compound, system, theory, remark, Bader atomic charge q(Cu) in the electronic ground state [e], "Bader charge on Cu in the core-hole state, including the charge of the hole [e]", highest minus lowest initial-state Cu 2p3/2 core-level shift (CLS) among like atoms [eV]
clean Cu(111), "surface Cu atom (bonded to 9 Cu, and to Br of the adsorbate; level with the adsorbate-free surface's top heavy atom; one of 10 alike) beside reacted SnBr4 (split into Br2Sn (on Cu) and 2 × Br (on Cu)), coverage 1.14 per nm²", r2SCAN on r2SCAN+rVV10 geometries, other products may be lower, 0.11, 0.61, 0.10